crystal & case & theory & remark & log10 of the equilibrium site occupancy (fraction of sites) by the intact molecule at 250 °C, neglecting reactions \\
\hline
amorphous SiO$_2$ with 4.1 OH/nm² & (2,4-dimethylpentadienyl)(ethylcyclopentadienyl)ruthenium adsorbed on a full inhibitor layer of acetic acid (bound by AcOH + OH* → C2H3O2* + H2O; 3.4 per nm²), less one molecule per cell,, 10 Pa gas pressure, 1.45 nm² cell & transition-state theory on rev-vdW-DF2//r²SCAN+rVV10 & not checked against measurements; one patch of a glass that a learned potential made; the slab has a lower form; with estimated vibrations & -9.0 \\